DFT results

| crystal | case | functional | remark | q for all E_F within the Si band gap [e] |
|---|---|---|---|---|
| V_O near the interfaces of a HfO₂/SiO₂ bilayer on Si(110) | in a-HfO₂, 2.9 Å from interface 2, the first SiO₂–HfO₂ interface, 4-fold Hf-coordinated site | HISS | one site in one model; shallow levels aren't counted; the defect moves or rebonds away from this site; a lower structure may be missing | 2 |
| SiO₂ on a Si(001) substrate (model #3) | Si dangling bond (backed by three Si, a model of the Pb1 centre) with added H near the interface, 1.1 angstroms inside the silicon from interface 1 | HISS | one site in one model; shallow levels aren't counted; a lower structure may be missing | 0.00 |
| an O vacancy with added NH near the interface of Si4O5N2 on Si(001) | 0.3 Å into the amorphous Si4O5N2 from interface 1 | HISS | one site in one model; shallow levels aren't counted | 0.00 |
| oxygen vacancy near the HfO₂/Si(001) interface | defect 1.1 Å deep in amorphous HfO₂ from its interface (no. 1) with the top surface of (001)-oriented Si, at a site with bonds to 2 Hf and 1 Si | DFT-r2SCAN | one site in one model; shallow levels aren't counted | 0.00 |
| H_i close to the Si(001)–Si₃N₄ boundary | bonded to 1 N (charge +1) or 2 Si (charge -1), 0.5 Å into Si from interface 1 | DFT-r2SCAN | one site in one model; shallow levels aren't counted | 1 |
| Si2N2O on Si(001) | Si dangling bond (backed by three Si, a centre of the Pb family) near the interface, 0.9 Å into the Si from interface 1 | DFT-r2SCAN | one site in one model; shallow levels aren't counted | 0.00 |